Cs3H2F (I4/mmm), (100) surface, 10.8 Å film
functional: DFT (r2SCAN)
surface energy: 0.24 J/m²

Pt2Te (P63/mmc), (0001) surface, 13.0 Å film
functional: r²SCAN+SOC
remark: doubtful: it includes the strain energy of another functional's geometry
surface energy: 2.03 J/m²

Sr2Ag2PBi (P3m1), (11-20) surface, 4.6 Å film
functional: PET-OMAD-S (machine-learned potential)
surface energy: 0.58 J/m²

Fe2Al (I4/mmm), (100) surface, 7.2 Å film
functional: DFT (PBEsol)
surface energy: 2.58 J/m²

ScZrSe (P4/nmm), (100) surface, 11.3 Å film
functional: PET-OMat-S (machine-learned potential)
surface energy: 1.19 J/m²

Pd2AuCu2 (C2/m), (001) surface, 12.9 Å film
functional: r²SCAN+SOC
remark: doubtful: it includes the strain energy of another functional's geometry
surface energy: 1.71 J/m²

Au8InSn2 (C2/m), (100) surface, 7.4 Å film
functional: DFT (PBEsol)
surface energy: 0.61 J/m²

Ba3RhC3N3 (P63/m), (0001) surface, 5.7 Å film
functional: hybrid DFT (HSE06)
remark: doubtful: it includes the strain energy of another functional's geometry
surface energy: 0.50 J/m²

RbCrI3 (C2/m), (100) surface, 20.4 Å film
functional: PET-OMat-S (machine-learned potential)
surface energy: 0.05 J/m²

B5P2AsSb2 (Imm2), (010) surface, 5.1 Å film
functional: DFT (PBEsol)
remark: doubtful: the cells may differ in a second way, such as a distortion that only some of them made, so their differences needn't come from the stated change
surface energy: 1.51 J/m²

TaPt2Ni (Pmmn), (100) surface, 11.0 Å film
functional: EAM (force field)
surface energy: 2.05 J/m²

Ca3PdIn3Ge2 (P-62m), (10-10) surface, 18.9 Å film
functional: optB88-vdW
remark: doubtful: it includes the strain energy of another functional's geometry
surface energy: 0.92 J/m²